DFT results

1. interstitial Ir atom in low-density a-SiO₂, in the 0 charge state, mean over the most stable site of each cell: HSE06 on r2SCAN geometries (remark: not checked against measurements; the glass is a bond-switching model) solution energy (atomic Ir reference) -2.04 eV
2. amorphous mixed oxide of indium, gallium and zinc in the atomic proportions 2:1:3, In atom (neighbours O at 2.12, 2.17, 2.18 and 2.29 Å; H at 1.82 Å; nearest metal Zn at 2.99 Å; 1.82 Å from the defect) at an O vacancy holding two H (charge 0; as two H on metals; the missing O was bonded to 3 In and 1 Zn; nearest metals In at 2.0 Å, Zn at 2.3 Å, In at 2.5 Å, In at 2.5 Å and Zn at 2.6 Å): HSE06 on r2SCAN geometries (remark: such values missed their lab check, which had only other elements; a learned potential made the glass) ¹¹⁵In NMR quadrupolar coupling parameter C_Q 223 MHz, EFG tensor asymmetry 0.85
3. a shorted capacitor of polar (Pca21) Hf0.5Zr0.5O2 (001) between O-ended IrO2(100) electrodes, 8 cation planes thick, ordered alloy, rutile IrO2 strained to fit the film, abrupt single-domain model, polarization counted from cubic fluorite, with 1/2 O removed for each outermost cation at its top interface, polarized away from the top interface: r2SCAN+rVV10 (remark: the same calculation in HSE06 missed its lab check) Φn (P pointing away from the interface) 2.41 eV, electron barrier height for polarization directed toward the interface 1.45 eV, p-type Schottky barrier with polarisation pointing away from the interface 2.18 eV, φBp at the interface where P points from the film into the electrode 3.14 eV
4. Zr at the coincidence interface of Cu(111) with Al-terminated wurtzite AlN(0001), one solute atom per 0.72 nm², matched at 13:9 surface cells, rotated by 13.9°, AlN strained by -2.2% and -2.2%: r2SCAN (remark: this method missed its lab check; an idealized interface, with no sites tried inside the AlN; the conductor would break within itself first) ΔW_sep per solute atom (Rice-Wang), solute on the Cu fracture surface, negative for embrittlement 0.11 eV, segregation-induced change in ideal work of fracture per unit area, solute ending up on the Cu fracture surface 0.02 J m-2
5. otherwise clean InN(10-10), reaction CH3* + H* → CH2* + H2(g) (elimination from an adsorbed fragment; the group's H leaves with the other site's H, and its C atom bonds to that site) at two bonded surface atoms (In-CH3 and N-H), 1.61 nm² cell: rev-vdW-DF2//r2SCAN+rVV10 (remark: not checked against measurements; other bonds change too) energy barrier 3.06 eV, barrier for the back reaction out of an intermediate 1.85 eV
6. zinc blende GaP, H in an interstitial position next to O at the P position, charge +1, spin 1/2, about Cs symmetry, nucleus: Ga with 1 H at 2.19 Å and 3 P at 2.33 to 2.34 Å, with the most spin: r2SCAN on HSE06 geometries (remark: this charge is never the stable one; the isotropic part lacks core polarization; in a test radical the isotropic part was over 25% off the all-electron value) isotropic hyperfine parameter a(⁶⁹Ga) 718 MHz, axial hyperfine coupling constant b of ⁶⁹Ga (with A∥ = a + 2b) 101 MHz
7. gas-phase formation of Ti(OH)₂F₂ and HF from Ti(OH)F₃ and H₂O by protonolysis: PW6B95-D3(BJ)//ωB97X-D3(BJ) (remark: the same calculation in ωB97M-V missed its lab check on activation energies; the saddle lies below the separated products) enthalpy barrier at 298 K with respect to the free reactants on the singlet potential energy surface 35.1 kJ mol⁻¹
8. 3C-SiC(001)-2×1 with the rest of the surface covered by H, reaction CH3* + H* → CH4(g) (recombinative desorption) at the two atoms of one dimer (Si-CH3 and Si-H), cell cross-section 1.52 nm² parallel to the surface: rev-vdW-DF2//r2SCAN+rVV10 (remark: r2SCAN+rVV10 missed its lab check on barriers; a higher saddle may lie on the way; other bonds change too) energy barrier 3.38 eV, Eb,rev referenced to the adsorbed products 1.02 eV